Computed values

* amorphous gallium zinc oxide with an atomic Ga:Zn ratio of 1:2, Ga atom (bonded to 4 O; 3.79 Å from the defect) at an O vacancy (charge 0; the missing O was bonded to 3 Ga; nearest metals Ga at 1.4 Å, Ga at 1.7 Å, Ga at 2.4 Å, Zn at 3.4 Å and Zn at 3.7 Å): DFT (r2SCAN) (remark: such values missed their lab check; a learned potential made the glass; includes a lasting rearrangement of the glass) ⁷¹Ga NMR quadrupolar coupling parameter C_Q 25.1 MHz, EFG asymmetry parameter η 0.71